{"formula": "(0001) hexagonal RhCo3 surface", "sg": "#194", "case": "6.1 Å film", "xc": "DFT-HSE06", "remark": "doubtful: it includes the strain energy of another functional's geometry", "surface energy [J/m2]": 1.18}
{"formula": "tetragonal NbRu3Co2Al4", "sg": "#99", "xc": "DFT-HSE06", "density of states within about 0.2 eV of the Fermi level [states/eV per atom]": 0.302}
{"formula": "rhombohedral InGa2P3", "sg": "#146", "case": "neutral In_Ga (site 1 of 2), 24-atom cell, from the pure elements", "xc": "PBEsol+D3", "remark": "doubtful: it includes the strain energy of another functional's geometry", "formation energy [eV]": 0.57}
{"formula": "Pt5Au4", "sg": "I4/mmm", "case": "neutral Pt vacancy (next to 6 Au and 6 Pt), 27-atom cell, Pt-rich", "xc": "DFT-PBEsol", "formation energy [eV]": 0.88}
{"formula": "rhombohedral GeTe", "sg": "#166", "case": "isolated sheet, 3 layers", "xc": "DFT-HSE06", "ionization energy [eV]": 4.17}
{"formula": "(110) tetragonal Ti2TaGe surface", "sg": "#123", "case": "4.7 Å film", "xc": "PBEsol+DMFT", "theoretical band gap [eV]": 0.00}
{"formula": "cubic Ra2Sn", "sg": "#225", "xc": "DFT-HSE06", "lattice constant a [Å]": 8.659, "density [g/cm³]": 5.839, "mean distance to the nearest neighbour [Å]": 3.749, "shortest distance between two atoms [Å]": 3.749}
{"formula": "monoclinic GaAl4NAs4", "sg": "#8", "case": "Se_As (site 1 of 4), 1 in 20", "xc": "PET-MAD-S 1.6 (machine-learned potential)", "substitution energy [eV]": -0.61}